Simulation summary

According to r2SCAN meta-GGA, Al vacancy in CuAl (space group C2/m) (the 4i Al site whose nearest neighbor is Cu at 2.43 Å, cell with β = 125°) has a point-defect relaxation volume from a 240-site supercell calculation of -3.7 Å3 and a d_min(vacancy–Cu) of 2.41 angstrom. According to DD-r2SCAN, interstitial C in beta-Si3N4 (space group P63/m) (in its lowest form at each charge) (remark: not checked against measurements) has a V_rel (q = -1, E_F = VBM) of 4.6 Å3 and a charge-state -1 relaxation volume, Fermi level pinned to the conduction band edge of 2.4 Å3. According to r2SCAN meta-GGA, the C–Li complex (C_{O}–Li_{i}) in m-hafnium oxide (in its lowest form at each charge) (remark: not checked against measurements) has a relaxation volume in charge state 0 of 7.8 Å3. At the r2SCAN meta-GGA level, an Al antisite on the Ni site (Al_{Ni}) in Al3Ni (space group Pnma) shows a point-defect relaxation volume from a 128-site supercell calculation of 11.9 Å3. According to HSE06 hybrid DFT, an interstitial Ca atom (Ca_{i}) in silicon-I (in its lowest form at each charge) has a V_rel (q = +1, E_F = VBM) of 21.2 Å3, a charge-state +1 relaxation volume, Fermi level pinned to the conduction band edge of 18.3 Å3, a gradient of formation energy against tensile biaxial strain, (001) plane, charge +1, p-type limit (E_F at VBM) of -163 meV/%, a minimum ∂E_form/∂ε over orientations, uniaxial tension along [110] with lateral relaxation, charge state +1, Fermi level at E_v of -77 meV/% and a max ∂E_form/∂ε for [110] uniaxial stress, tension positive, maximum taken over orientations, charge state q = +1, ε_F = VBM of -75 meV/%. According to HSE06 hybrid DFT, the O–O complex (O_{i}–O_{i}) in hexagonal lanthanum oxide (space group P-3m1) (in its lowest form at each charge) (remark: not checked against measurements) has a V_rel (q = -2, E_F = VBM) of 24.5 Å3, a charge-state -2 relaxation volume, Fermi level pinned to the conduction band edge of 22.8 Å3, a gradient of formation energy against tensile biaxial strain, (001) plane, charge -2, p-type limit (E_F at VBM) of -273 meV/%, a minimum ∂E_form/∂ε over orientations, uniaxial tension along [100] with lateral relaxation, charge state -2, Fermi level at E_v of -62 meV/% and a max ∂E_form/∂ε for [100] uniaxial stress, tension positive, maximum taken over orientations, charge state q = -2, ε_F = VBM of -34 meV/%. According to DD-r2SCAN, the vacancy–vacancy complex (V_{O}–V_{O}) in α-quartz silica (space group P3_221) (in its lowest form at each charge) (remark: not checked against measurements) has a relaxation volume in charge state 0 of -22.1 Å3, a rate of change of formation energy with (001) in-plane biaxial tensile strain at charge 0 of 81 meV/%, a lowest slope of formation energy vs. tensile strain among defect orientations, uniaxial stress along [100], charge 0 of 1 meV/% and a strain derivative of the defect formation energy for uniaxial stress along [100] (tensile strain positive), charge state 0, maximum over defect orientations of 60 meV/%. At the DFT (PBEsol) level, a Cl atom occupying a N lattice site (Cl_{N}) in cubic zirconium nitride (remark: not checked against measurements) shows a V_rel of 10.7 Å3, a biaxial strain coefficient of the formation energy, (001) plane, tensile strain positive of -290 meV/% and a dE_f/dε (uniaxial stress ∥ [100], tensile ε > 0) of -122 meV/%. According to r2SCAN meta-GGA, interstitial F in TaSi2 (space group P6222) (another low site, F next to 2 Si and 1 Ta, 1.16 Å from the nearest ideal Si site) (remark: rough, from a coarse k-mesh) has a V_rel of 11.9 Å3. According to DFT (PBEsol), a Re atom occupying an Al lattice site (Re_{Al}) in B2 nickel monoaluminide (space group Pm-3m) (remark: not checked against measurements) has a V_rel of 3.0 Å3, a local moment of the impurity atom of 0.0 μB, a total magnetization change on defect formation of 0.0 μB, a biaxial strain coefficient of the formation energy, (001) plane, tensile strain positive of -23 meV/% and a dE_f/dε (uniaxial stress ∥ [100], tensile ε > 0) of -7 meV/%. According to r2SCAN (VASP), Hf on C's site at the intrinsic stacking fault on (111) in C (space group Fd-3m) (charge 0) has a defect relaxation volume away from the fault, in the bulk-like region of 16.5 Å3. At the r2SCAN meta-GGA level, off-center Cl on the Pt site in Pt2Al3 (space group P-3m1) shows a point-defect relaxation volume from a 180-site supercell calculation of 10.5 Å3, a minimum interatomic distance between the defect atom and Al of 2.15 angstrom, a Δr(Cl), displacement of the defect atom from the site centre of 0.70 angstrom and a Bader charge of the Cl defect atom of -1.07 e. According to DD-r2SCAN, the Al–C complex (Al_{In}–C_{O}) in cubic indium oxide (in its lowest form at each charge) (remark: not checked against measurements) has a V_rel (q = +2, E_F = VBM) of 7.7 Å3, a charge-state +2 relaxation volume, Fermi level pinned to the conduction band edge of 19.1 Å3, a lowest (most negative or least positive) strain derivative of the formation energy among defect orientations, (001) biaxial tension, charge state +2, Fermi level at the valence band maximum of -174 meV/%, a biaxial strain coefficient of the defect formation energy ((001) plane, tensile positive), highest value over all orientations, charge state +2, Fermi energy at the valence-band edge of 83 meV/%, a minimum ∂E_form/∂ε over orientations, uniaxial tension along [110] with lateral relaxation, charge state +2, Fermi level at E_v of -91 meV/% and a max ∂E_form/∂ε for [110] uniaxial stress, tension positive, maximum taken over orientations, charge state q = +2, ε_F = VBM of 78 meV/%. According to r2SCAN meta-GGA, S migration by the interstitial mechanism in TiAl (space group P4/mmm) (at the highest saddle for diffusion in three dimensions, S next to 3 Al and 3 Ti, host Al displaced off the lattice sites) (remark: run without spin, though r2SCAN would give the crystal moments; rough, from a coarse k-mesh) has a V_rel of 21.8 Å3. According to r2SCAN meta-GGA, the Zn–vacancy complex (Zn_{Al}–V_{Al}) in alpha-alumina (in the lowest form on its migration path) (remark: the pair may not be bound; a rival form or path lies close; an unsure charge correction; not checked against measurements) has a V_rel (q = -4, E_F = VBM) of 13.1 Å3 and a charge-state -4 relaxation volume, Fermi level pinned to the conduction band edge of -18.7 Å3. According to r2SCAN meta-GGA, an interstitial W atom (W_{i}) in wurtzite gallium nitride (in the lowest form on its migration path) (remark: not checked against measurements) has a V_rel (q = +3, E_F = VBM) of 22.1 Å3 and a charge-state +3 relaxation volume, Fermi level pinned to the conduction band edge of 39.2 Å3. At the r2SCAN meta-GGA level, Si on Ni's site in Ni3Si (space group Pm-3m) shows a point-defect relaxation volume from a 216-site supercell calculation of 1.8 Å3, a minimum interatomic distance between the defect atom and Ni of 2.37 angstrom and a Bader charge of the Si defect atom of 0.45 e. At the r2SCAN meta-GGA level, Ir on Al's site in wurtzite AlN (space group P63mc) (in its lowest form at each charge) (remark: not checked against measurements) shows a V_rel (q = +2, E_F = VBM) of 5.0 Å3, a charge-state +2 relaxation volume, Fermi level pinned to the conduction band edge of 18.5 Å3, a gradient of formation energy against tensile biaxial strain, (001) plane, charge +2, p-type limit (E_F at VBM) of 41 meV/% and a dE_f/dε (uniaxial stress ∥ [100], tensile ε > 0, q = +2, E_F = E_VBM) of 15 meV/%. According to r2SCAN meta-GGA, interstitial Cl in BN (space group F-43m) (in the lowest form on its migration path) (remark: not checked against measurements) has a V_rel (q = +1, E_F = VBM) of 20.5 Å3 and a charge-state +1 relaxation volume, Fermi level pinned to the conduction band edge of 21.0 Å3. According to r2SCAN meta-GGA, an interstitial Fe atom (Fe_{i}) in 4H-silicon carbide (in its lowest form at each charge) (remark: not checked against measurements) has a V_rel (q = +1, E_F = VBM) of 9.4 Å3, a charge-state +1 relaxation volume, Fermi level pinned to the conduction band edge of 9.8 Å3, a gradient of formation energy against tensile biaxial strain, (001) plane, charge +1, p-type limit (E_F at VBM) of -301 meV/% and a dE_f/dε (uniaxial stress ∥ [100], tensile ε > 0, q = +1, E_F = E_VBM) of -120 meV/%. At the r2SCAN meta-GGA level, a Ga atom occupying an Al lattice site (Ga_{Al}) in CsCl-type ruthenium aluminide (remark: not checked against measurements) shows a V_rel of 0.3 Å3, a biaxial strain coefficient of the formation energy, (001) plane, tensile strain positive of -5 meV/% and a dE_f/dε (uniaxial stress ∥ [100], tensile ε > 0) of -2 meV/%. According to HSE06 hybrid DFT, an interstitial Ta atom (Ta_{i}) in zinc-blende Si0.5Ge0.5 (an ordered alloy, in the lowest form on its migration path) (remark: not checked against measurements) has a relaxation volume in charge state 0 of 9.0 Å3. According to r2SCAN meta-GGA, an interstitial I atom (I_{i}) in copper (space group Fm-3m) (most stable site, I takes a site of Cu and pushes that atom out, I next to 13 Cu, host Cu displaced off the lattice sites) (remark: rough, from a coarse k-mesh) has a V_rel of 38.3 Å3. At the r2SCAN meta-GGA level, an interstitial Li atom (Li_{i}) in wurtzite zinc oxide (in the lowest form on its migration path) (remark: a rival form or path lies close; not checked against measurements) shows a V_rel (q = +1, E_F = VBM) of 6.4 Å3 and a charge-state +1 relaxation volume, Fermi level pinned to the conduction band edge of 8.0 Å3. At the HSE06 hybrid DFT level, an interstitial Cu atom (Cu_{i}) in β-gallium oxide (space group C2/m) (in the lowest form on its migration path) (remark: not checked against measurements) shows a V_rel (q = +1, E_F = VBM) of 11.2 Å3 and a charge-state +1 relaxation volume, Fermi level pinned to the conduction band edge of 18.6 Å3. According to r2SCAN meta-GGA, an interstitial H atom (H_{i}) in titanium disilicide (space group Fddd) (most stable site, H next to 2 Si and 2 Ti) (remark: rough, from a coarse k-mesh) has a V_rel of 2.0 Å3. At the RPBE level, W on Ni's site in MnP-type NiSi (space group Pnma) (remark: not checked against measurements) shows a V_rel of 9.2 Å3, a biaxial strain coefficient of the formation energy, (001) plane, tensile strain positive of -45 meV/% and a dE_f/dε (uniaxial stress ∥ [100], tensile ε > 0) of -67 meV/%. At the r2SCAN meta-GGA level, the O–O complex (O_{i}–O_{i}) in ordered Hf0.5Zr0.5O2 (space group Pc) (an ordered alloy, in its lowest form at each charge) (remark: not checked against measurements) shows a V_rel (q = +2, E_F = VBM) of 17.5 Å3, a charge-state +2 relaxation volume, Fermi level pinned to the conduction band edge of 21.7 Å3, a gradient of formation energy against tensile biaxial strain, (001) plane, charge +2, p-type limit (E_F at VBM) of -268 meV/% and a dE_f/dε (uniaxial stress ∥ [100], tensile ε > 0, q = +2, E_F = E_VBM) of -121 meV/%. According to HSE06 hybrid DFT, an interstitial He atom (He_{i}) in germanium-I (in the lowest form on its migration path) (remark: the same calculation in r2SCAN missed its lab check) has a relaxation volume in charge state 0 of 4.5 Å3. At the r2SCAN meta-GGA level, a Si atom occupying a Ga lattice site (Si_{Ga}) in CuAu-type In0.5Ga0.5As (an ordered alloy, in its lowest form at each charge) (remark: not checked against measurements) shows a V_rel (q = +1, E_F = VBM) of -1.7 Å3, a charge-state +1 relaxation volume, Fermi level pinned to the conduction band edge of 13.6 Å3, a gradient of formation energy against tensile biaxial strain, (001) plane, charge +1, p-type limit (E_F at VBM) of -20 meV/% and a strain derivative of the defect formation energy, dE_f/dε, for uniaxial tensile stress along [100] (tetragonal cell axes), q = +1, E_F at the VBM of -10 meV/%. At the RPBE level, an Ag substitutional (Ag_{Al}) in fcc aluminum (remark: the same calculation in PBEsol missed its lab check) shows a V_rel of 1.6 Å3, a biaxial strain coefficient of the formation energy, (111) plane, tensile strain positive of -8 meV/% and a dE_f/dε (uniaxial stress ∥ [100], tensile ε > 0) of -2 meV/%. At the DD-r2SCAN level, a Fe atom occupying a Mg lattice site (Fe_{Mg}) in rock-salt magnesium oxide (in its lowest form at each charge) (remark: not checked against measurements) shows a V_rel (q = +1, E_F = VBM) of 0.6 Å3 and a charge-state +1 relaxation volume, Fermi level pinned to the conduction band edge of 10.9 Å3.